Calculations on conduction electrons in orthorhombic GeOSe₂Sr (space group P2₁2₁2₁) with HSE06 with spin–orbit coupling yield a highest power factor over relaxation time (300 K) of 4.7 ×10¹⁰ W/(m K² s), a highest power factor over relaxation time (600 K) of 10 ×10¹⁰ W/(m K² s) and a highest power factor over relaxation time (900 K) of 15 ×10¹⁰ W/(m K² s).
Calculations on alpha-GeTe (space group R3m) with r2SCAN+rVV10 yield a rms displacement along one axis at 298 K (Ge) of 0.116 Å and a rms displacement along one axis at 298 K (Te) of 0.103 Å.
Calculations on rhombohedral AuPd₂Sc₄Zn (space group R-3m) with r2SCAN meta-GGA yield a field gradient Vzz (Au) of 1.32 ×10²¹ V/m² and a field gradient's asymmetry (Au) of 0.00.
Calculations on a substitutional nitrogen impurity at the tellurium site in monoclinic Ag₂HgSSnTe₃ (space group Cm) (Wyck. 4b, frac. coords. 0.12 0.24 0.73) with HSE06 hybrid DFT yield a transition level above valence band (0/-1) of 0.03 eV and a transition level below conduction band (0/-1) of 0.52 eV.
With r2SCAN meta-GGA, we obtain for rhombohedral In₄NiPt₂ (space group R-3m) a field gradient Vzz (Pt) of -19.0 ×10²¹ V/m² and a field gradient's asymmetry (Pt) of 0.00.
With r2SCAN+U, we obtain for scheelite-type europium(II) tungstate a Curie temperature of 2.5 K, a mean field temperature of 3.3 K, a Curie Weiss temperature of 3.3 K, a magnon bandwidth of 0.39 meV, a spin wave stiffness of 0.96 meV Å² and an exchange stiffness of 0.03 pJ/m.
With r2SCAN with spin–orbit coupling, we obtain for holes in Ba2ScTaS6 (space group P21/c) (remark: The undoped crystal's own electrons and holes change the coefficient by 10 μV/K or more up to 10¹⁹ per cm³ at 900 K, and the second set's often at heavier doping and lower temperature too. Those values, of which some even have their sign reversed, hang on the gap, and on giving electrons and holes the same relaxation time. r2SCAN usually makes a gap too narrow. HSE06 gives these bands a gap of 1.47 eV) a Seebeck coefficient at 900 K (doping 1e+18 per cm³) of -7 μV/K.
Calculations on 197Au Mössbauer spectroscopy of tetragonal AuIn₃Sr₄ (space group P4/mmm) with r2SCAN meta-GGA yield a quadrupole splitting (Au) of -0.50 mm/s, a field gradient Vzz (Au) of -4.69 ×10²¹ V/m² and a field gradient's asymmetry (Au) of 0.00.
Calculations on eldfellite (sodium iron(III) sulfate) (at a temperature of 300 K) with r2SCAN+U yield a lattice thermal conductivity (a) of 1.8 W/(m K), a lattice thermal conductivity (b) of 3.3 W/(m K) and a lattice thermal conductivity (c) of 1.2 W/(m K).
With r2SCAN meta-GGA, we obtain for monoclinic FeMn₄O₈ (space group C2/m) a Curie Weiss temperature of -82 K.
With HSE06 hybrid DFT, we obtain for a substitutional cobalt impurity at the scandium site in cubic C₃Sc₄ (space group I-43d) a transition level above valence band (0/-1) of 0.01 eV, a transition level below conduction band (0/-1) of 1.00 eV, a transition level above valence band (-1/-2) of 0.54 eV and a transition level below conduction band (-1/-2) of 0.47 eV.
With r2SCAN meta-GGA, we obtain for orthorhombic AuGaMgPd (space group Pmmm) a field gradient Vzz (Au) of 12.8 ×10²¹ V/m², a field gradient's asymmetry (Au) of 0.00, a quadrupole coupling size (Au) of 169 MHz and a highest NQR line (Au) of 84.6 MHz.
With r2SCAN+rVV10, we obtain for Cs6InS4 (space group P63mc) a nearest neighbours (In–S) of 2.50 Å and a nearest neighbours (Cs–S) of 3.50 Å.
With r2SCAN with HSE06 band edges, we obtain for interstitial Zn in Zn3BeS4 (space group I-42m) (in the growth that favours it most) (remark: further charges may be stable) a formation energy with Fermi level at valence band top (charge +2) of -1.46 eV.
With r2SCAN with spin–orbit coupling, we obtain for Ba3Bi2O6 (space group I4/mmm) (remark: The undoped crystal's own electrons and holes change the coefficient by 10 μV/K or more up to 10¹⁸ per cm³ at 600 K and up to 10¹⁹ at 900 K, and the second set's often at heavier doping and lower temperature too. Those values hang on the gap, and on giving electrons and holes the same relaxation time. r2SCAN usually makes a gap too narrow. HSE06 gives these bands a gap of 1.00 eV) a undoped conductivity over relaxation time (a, 300 K) of 2.4e-05 ×10¹⁸ per Ω m s and a undoped conductivity over relaxation time (c, 300 K) of 2.3e-07 ×10¹⁸ per Ω m s.
With r2SCAN with spin–orbit coupling, we obtain for tetragonal K₂MnO₇V₂ (space group P-42₁m) a magnetic anisotropy constant of 0.0062 MJ/m³ and a magnetic anisotropy energy of 0.0080 meV per magnetic atom.